Simulation summary

We ran DFT-PBE on cubic BaTiO3 (Pm-3m, no. 221) and found that its E − E(P4mm) is 11.88 meV atom⁻¹.

When cubic PbTiO3 (Pm-3m, no. 221) (initialized in Pm-3m symmetry) is calculated with SevenNet-l3i5 (machine-learned potential), the E − E(P4mm) is 42.33 meV atom⁻¹.

We ran DFT-PBE on rhombohedral KNbO3 (R3m, no. 160) and found that its E − E(P4mm) is -2.06 meV atom⁻¹.

We ran DFT-PBEsol on cubic PbZrO3 (Pm-3m) (started as Pm-3m) and found that its E − E(P4mm) is 36.86 meV atom⁻¹.